DFT results

crystal; case; method; ⁷³Ge NQCC (eQV_zz/h) [MHz]; N↑ − N↓ in the atom's Voronoi cell [electrons]
α-alumina; Ge substituting for Al next to Ca substituting for Al, charge +1, spin 1/2, about C1 symmetry, nucleus: Ge with 6 O at 1.88 to 1.92 Å, part of the defect, 5.3 Å from the atom with the most spin; PBEsol on HSE06 geometries; -3.32; 0.000